{"formula": "PtAu4Ag", "sg": "Cmc21", "case": "(110) surface, 8.4 Å film", "xc": "r2SCAN+SOC", "remark": "doubtful: it includes the strain energy of another functional's geometry", "specific surface energy [J/m²]": 1.16}
{"formula": "Na1 S1 Se1 Y1", "sg": "R3m", "xc": "DFT (r2SCAN)", "volume per atom [Å^3/atom]": 24.1}
{"formula": "Mo1 Ta1 W2", "sg": "Fm-3m", "case": "(110)-oriented surface, 6.7 Å thick", "xc": "SOGGA", "density of electronic states g(E) within roughly 0.2 eV on either side of the Fermi level [states/eV per atom]": 1.077}
{"formula": "ordered Mg0.25Cd0.5Zn0.25Te", "sg": "R3m", "case": "Sb_Te defect (next to 1 Cd and 3 Zn), substitution level 1/16", "xc": "DD-PBE0", "remark": "doubtful: the k-mesh, or the interpolation on it, may be too coarse", "theoretical largest gap near E_F [eV]": 1.339}
{"formula": "Hf1 Hg1 Li4", "sg": "C2/m", "xc": "vdW-DF-cx", "density of electronic states g(E) within roughly 0.4 eV on either side of the Fermi level [states/eV per atom]": 0.588}
{"formula": "ordered Ta0.25Nb0.75P", "sg": "P1", "case": "v_P^0 defect (site 4 of 5), 32 atoms per supercell, pure elements as reference", "xc": "N12", "remark": "doubtful: it includes the strain energy of another functional's geometry", "E_form [eV]": 4.88}
{"formula": "Al1 P1 S1 Zn1", "sg": "R3m", "xc": "DFT-PBEsol", "theoretical electronic band gap [eV]": 1.97}
{"formula": "MgZnSe2", "sg": "Pmc21", "case": "(010) surface, 14.2 Å film", "xc": "r2SCAN+D3(BJ)+SOC", "electron affinity (EA) [eV]": 3.50}
{"formula": "L12 Ni3Fe", "sg": "Pm-3m", "case": "Ni-site vanadium, substitution level 1/24", "xc": "WC", "remark": "doubtful", "density of electronic states g(E) within roughly 0.4 eV on either side of the Fermi level [states/eV per atom]": 0.912, "spin polarisation near the Fermi level [%]": -53.32, "net spin magnetic moment per cell [μ_B]": 34.38, "largest on-site spin moment [μ_B]": 2.814}
{"formula": "NbO", "sg": "Pm-3m", "case": "P substituting for O, 16.7% P", "xc": "hybrid DFT (HSE06)", "density of electronic states g(E) within roughly 0.4 eV on either side of the Fermi level [states/eV per atom]": 0.247}
{"formula": "Hf2 Ni12 P7", "sg": "P-6", "case": "Zr_Hf defect (18-fold site), substitution level 1/4", "xc": "PBEsol+DMFT", "maximum dynamically screened moment of a d shell in the paramagnetic state [μ_B]": 0.057, "maximum equal-time d-shell moment [μ_B]": 1.001}
{"formula": "ordered Mg0.5Zn0.5S", "sg": "Pmn21", "case": "Al_Zn defect, substitution level 1/16", "xc": "r2SCAN+rVV10", "theoretical largest gap near E_F [eV]": 3.256, "theoretical E_LUMO − E_HOMO [eV]": 0.000}
{"formula": "Mn5 Ni6 Pt1", "sg": "Pmmm", "case": "v_Ni^0 defect (next to 8 Mn and 4 Ni), 24 atoms per supercell, pure elements as reference", "xc": "BEEF-vdW", "remark": "doubtful: it includes the strain energy of another functional's geometry", "E_form [eV]": 1.59}
{"formula": "La3 Pt7 Rh2", "sg": "C2/m", "case": "v_Pt^0 defect (7-fold site), 36 atoms per supercell, pure elements as reference", "xc": "DFT (r2SCAN)", "E_form [eV]": 2.35}
{"formula": "As2 S1 Sc3", "sg": "Immm", "case": "(001)-oriented surface, 11.3 Å thick", "xc": "DFT-PBEsol", "theoretical electronic band gap [eV]": 0.00}
{"formula": "TiBi2", "case": "(101) film, about 9 Å thick, with As for the outermost Bi", "xc": "hybrid DFT (HSE06)", "work function [eV]": 4.14}
{"formula": "Br2 Nb1 Se2", "sg": "C2/m", "xc": "optB86b-vdW", "theoretical largest gap near E_F [eV]": 0.851, "theoretical E_LUMO − E_HOMO [eV]": 0.851}
{"formula": "GeO", "case": "Al substituting for Ge in a sheet, 6.25% Al", "xc": "DFT-PBEsol", "remark": "doubtful", "theoretical largest gap near E_F [eV]": 1.458}
{"formula": "Co21 Ni2 Pt1", "sg": "Immm", "xc": "DFT (r2SCAN)", "volume per atom [Å^3/atom]": 11.0}
{"formula": "Rh1 V1", "sg": "Cmmm", "case": "(100)-oriented surface, 11.5 Å thick", "xc": "HISS", "remark": "doubtful: it includes the strain energy of another functional's geometry", "specific surface energy [J/m²]": 3.36}
{"formula": "B2 Ga3 P3 Sb2", "sg": "R3m", "xc": "r2SCAN+SOC", "density of electronic states g(E) within roughly 0.4 eV on either side of the Fermi level [states/eV per atom]": 0.111}
{"formula": "Ru2 V1 Zn1", "sg": "Fm-3m", "case": "Va_V^0 defect, 32 atoms per supercell, pure elements as reference", "xc": "DFT (r2SCAN)", "E_form [eV]": 4.40}
{"formula": "CaLaRh4In2", "sg": "P-6m2", "case": "(11-20) surface, 4.5 Å film", "xc": "optB88-vdW", "remark": "doubtful: it includes the strain energy of another functional's geometry", "specific surface energy [J/m²]": 1.19}
{"formula": "In4GaTe5", "sg": "Immm", "case": "(010) surface, 12.3 Å film", "xc": "r2SCAN+SOC", "remark": "doubtful: it includes the strain energy of another functional's geometry", "specific surface energy [J/m²]": 0.17}